Q: What does r2SCAN+SOC give for LaPd$_5$Al$_4$ [P4/mmm, #123]?
A: The volume is 16 Å³/atom.

Q: What does r²SCAN give for HfPdNiAl [P$\bar{3}$m1, #164]?
A: The volume is 15 Å³/atom.

Task: estimate the PET-OMAD-S (machine-learned potential) result for BaCa2Zn2MgCd [R3m].
Answer: volume 30 Å³/atom

Q: What does PBEsol give for Au$_2$CdSiSe$_4$ [Pmn2$_1$, #31]?
A: The volume is 24 Å³/atom.